Computed values

ordered CdTe₀.₂₅S₀.₇₅ in I-42m
functional: hybrid DFT (HSE06)
calculated least direct gap: 1.82 eV
calculated band gap with spin-orbit coupling: 1.70 eV

Ba2Sn3O8 in C2/m
functional: hybrid DFT (HSE06)
calculated least direct gap: 4.40 eV

BiInTeO₆ in P-31c
functional: hybrid DFT (HSE06)
calculated least direct gap: 3.67 eV

GaTiTaO6 in P42nm
functional: hybrid DFT (HSE06)
calculated least direct gap: 3.51 eV
calculated band gap with spin-orbit coupling: 3.51 eV